Calculations on the (001) La2RuSiAs surface (space group P4/nmm, no. 129) with r²SCAN yield a specific surface energy of 0.51 J m⁻². Calculations on the (210) AuBe surface (space group Pm-3m, no. 221) with r²SCAN (remark: perhaps lowered by a distortion) yield a specific surface energy of 1.13 J m⁻².